| Compound | Symmetry | System | Method | Minimum Br–Ge interatomic distance in charge state +1 [Å] | Displacement of Br from the lattice site in charge state +1 [Å] | Minimum Br–Ge interatomic distance in charge state -1 [Å] | Displacement of Br from the lattice site in charge state -1 [Å] |
|---|---|---|---|---|---|---|---|
| Ge4SSe3 | P-1, no. 2 | substitutional Br impurity at the Se site (Br_Se), ordered-alloy cell, site 2i, Ge coordination number 3, mean interatomic distance to these Ge atoms 2.56 Å | DD-RSH-CAM | 2.64 | 0.11 | 2.63 | 0.06 |